Li2BaGeSe4 (I-42m) / r²SCAN / ε_∞ (r2SCAN) 5.26
tetragonal BaC2O4 (#140) / PBE0 / average volume per atom 14.1 Å3/atom
tetragonal Cu3O4V (#121) / r²SCAN / average volume per atom 11.5 Å3/atom
tetragonal Al2PS6Tl (#140) / HSE06 / calculated bandgap 2.80 eV
Ta7Os2Sn (R-3m) / r²SCAN / formation energy per atom -0.20 eV atom⁻¹
tetragonal AgCs2F6Mg (#123) / r²SCAN / average volume per atom 16.1 Å3/atom
Na6CeO5 (I4mm) / r²SCAN+rVV10 / average volume per atom 14.0 Å3/atom
orthorhombic Cs2Fe2MnSe4 (#72) / r²SCAN / average volume per atom 28.2 Å3/atom
tetragonal Al2BaMg2N4 (#83) / PBE / average volume per atom 13.1 Å3/atom
trigonal CSc2 (#164) / PBE / average volume per atom 18.1 Å3/atom
α-O3U (#164) / r²SCAN / rigidity modulus 51 GPa / elastic modulus (E) 141 GPa
trigonal AsBiO4 (#152) / PBE / E_hull (compound itself excluded from the hull) 4 meV per atom
monoclinic CuO6V2 (#6) / r²SCAN+U / volumetric mass density 4.30 g/cm³ / E_hull (compound itself excluded from the hull) 80 meV per atom
hexagonal BCoRe (#189) / r²SCAN / formation energy per atom -0.15 eV atom⁻¹
YCu2ScTe4 (Cmm2) / PBEsol / volumetric mass density 6.31 g/cm³
ZnNiCo3O8 (R3m) / r²SCAN+U / volumetric mass density 5.56 g/cm³ / E_hull (compound itself excluded from the hull) 87 meV per atom
monoclinic AuS2Tl (#14) / r²SCAN+rVV10 / average volume per atom 24.4 Å3/atom
tetragonal Se4TlY (#125) / HSE06 / calculated E_g^dir 2.17 eV
Tl2OF2 (Pnma) / r²SCAN / net spin moment 0.00 μB/atom
trigonal Ba3O9SrTa2 (#164) / DD-r²SCANH with spin-orbit coupling / minimum direct energy gap less the fundamental gap with the dielectric-dependent hybrid DD-r²SCANH 0.11 eV
LiMgAlH6 (P321) / an optimally tuned hybrid / calculated bandgap 5.97 eV
monoclinic AlNaNi2O6 (#12) / PBEsol, quasi-harmonic to first order / orientationally averaged linear TEC α at T = 300 K (GGA-PBEsol) 16.4 ppm/K / mean linear CTE (300–1000 K, PBEsol) 18.3 ppm/K / PBEsol Grüneisen parameter γ at 300 K 0.95 / isochoric thermal pressure coefficient at 300 K calculated with the PBEsol functional 2.39 MPa/K
tetragonal Li2O4Sb2Th3 (#139) / PBEsol / calculated bandgap 0.33 eV
Al2VO4(PO4) (C2) / r²SCAN+U / bulk modulus B 7 GPa